DFT results

r²SCAN predicts that Mo₅Si₃ on a Si(111) substrate, with N segregated at the interface has an interface energy of 1.06 J/m².

r2SCAN+rVV10 gives Rh(001) bonded to TiO2-terminated cubic perovskite-structured BaTiO₃(001) a spacing of 1.86 Å.

dielectric-dependent PBE0 gives ML MoS₂ covered by Mg₀.₈Si₀.₂O₀.₇₃N₀.₃₁ (remark: a learned potential made the glass; this method failed its lab check) a calculated insulator gap of 4.531 eV.

r²SCAN predicts that Mg in place of Ga at the interface of TiN(111) on GaN(10-10) (3.03×10¹⁴ per cm²) (remark: the reference site may not be converged; a lone dopant may differ; an idealized interface; this method failed its lab check on Si and Ge) has a segregation energy (from the interior of GaN) of -1.74 eV.